DFT results

At the r2SCAN meta-GGA level, the Mn2Ga2Ge (100) surface [C2/m, no. 12] (terminated by a half layer of Ge, with MnGa beneath) shows a tensile surface stress averaged over directions of -0.5 N/m. At the r2SCAN meta-GGA level, the V4Co5Sb5 (120) surface [I-4, no. 82] (V4Co5Sb5-terminated, with V4Co5Sb5 beneath) shows a tensile surface stress averaged over directions of 1.6 N/m. At the r2SCAN+rVV10 level, the BaCu2Te2 (210) surface [Pnma, no. 62] (Cu-terminated, with Cu and Ba beneath) shows a tensile surface stress averaged over directions of -0.1 N/m. According to r2SCAN meta-GGA, the Sr4Cu3Mn2O4S4 (010) surface [Ibam, no. 72] (terminated by a half layer of Cu2O2, with Sr2MnS2, CuO2, Sr2MnS2, Cu2O2 and Sr2MnS2 beneath) has a tensile surface stress averaged over directions of 0.3 N/m.